{"compound": "GeLaNi₂Sb", "space_group": "P4/nmm, tetragonal", "system": "(110) face, film 8.6 angstroms in thickness", "method": "HSE06", "remark": "doubtful: it includes the strain energy of another functional's geometry", "surface energy [J/m²]": 1.24}
{"compound": "zinc-blende BePo", "space_group": "F4̄3m, cubic", "system": "neutral beryllium vacancy, 32-atom supercell", "method": "HSE06", "computed widest gap near the Fermi level [eV]": 2.033, "computed gap between filled and empty levels [eV]": 0.000}
{"compound": "Ru2CoAl3", "space_group": "P4/mmm", "system": "(101) surface, 13.9 Å film", "method": "r2SCAN", "remark": "doubtful: it includes the strain energy of another functional's geometry", "surface energy [J/m²]": 2.75}
{"compound": "AsCuO₄", "space_group": "I4̄, tetragonal", "method": "HSE06", "lattice constant a [Å]": 5.624, "lattice constant c [Å]": 4.920}
{"compound": "CaIn₂O₄", "space_group": "Cmcm, orthorhombic", "system": "phosphorus at the oxygen position (next to 2 Ca and 3 In), substitution level 1/16", "method": "HSE06", "substitution energy [eV]": 6.32}
{"compound": "CrVO4-type AlO₄P", "system": "arsenic at the phosphorus position, substitution level 1/8", "method": "PBEsol", "substitution energy [eV]": 4.05}
{"compound": "BBaN₃Sr₂", "space_group": "P4/mmm, tetragonal", "method": "HSE06", "computed band gap [eV]": 0.85}
{"compound": "ZrTiAg", "space_group": "I4mm", "system": "(100) surface, 9.3 Å film", "method": "EAM (force field)", "surface energy [J/m²]": 1.46}